Computed values

Compound & Case & Method & Remark & Mean energy of segregation per solute atom from its most stable position in bulk MoSi$_{2}$ (negative if exothermic) [eV] \\
\hline
O at the asymmetric 60° grain boundary (-9 3 4)/(-5 -1 20) in C11b MoSi2 & lowest-lying configuration found, 3.32 solute atoms nm⁻² & PBEsol & not checked against measurements; the solute changed the boundary's structure; a lower structure may exist & -3.13 \\